Simulation summary

YAl7N8 (Cmmm) by SevenNet-0 (machine-learned potential) → bulk modulus 270 GPa
NaBO2 (P21/c) by SevenNet-l3i5 (machine-learned potential) → bulk modulus 38 GPa
MgZnO2 (I-42d) by PBE+D3(BJ) → bulk modulus 135 GPa
N8 Sc7 Y1 (#65) by SevenNet-0 (machine-learned potential) → bulk modulus 196 GPa